Calculated properties

With HSE06, we obtain for orthorhombic BaCuAs2 (barium copper arsenide) (space group Cmcm, no. 63) ((001) plane strained biaxially by -1.5%) a density of states within about 0.2 eV of the Fermi level of 0.238 states/eV per atom.
Calculations on TiNbCN (space group I-4m2) with WC yield a density of states within about 0.2 eV of the Fermi level of 0.374 states/eV per atom.
With rev-vdW-DF2, we obtain for tetragonal InAlGe2 (indium aluminum germanide) (space group P4/mmm, no. 123) (same cell size and shape as InAlSn2) a density of states within about 0.2 eV of the Fermi level of 0.443 states/eV per atom and a mean Fermi velocity of 9.007 10⁵ m/s.
Calculations on tetragonal CaCu2AlS4 (calcium copper aluminum sulfide) (space group I-42m, no. 121) with HSEsol+SOC (remark: doubtful: the average over energy may be far from the value at the Fermi level itself, and can even change the other way) yield a density of states within about 0.2 eV of the Fermi level of 0.307 states/eV per atom.
Calculations on RuAl7 (space group Pmmm) with HSE06 yield a density of states within about 0.2 eV of the Fermi level of 0.340 states/eV per atom.
Calculations on VMo2AlN4 (space group P3m1) with r2SCAN+SOC yield a density of states within about 0.2 eV of the Fermi level of 0.492 states/eV per atom.
With HSE06, we obtain for cubic intermetallic Sc2IrCo (space group Fm-3m, no. 225) a density of states within about 0.2 eV of the Fermi level of 0.341 states/eV per atom, a spin polarisation near the Fermi level of -3.22 % and a largest spin moment on one atom of 1.572 μB.
Calculations on hexagonal WTi4C5 (tungsten titanium carbide) (space group P-6m2, no. 187) with HISS yield a density of states within about 0.2 eV of the Fermi level of 0.245 states/eV per atom.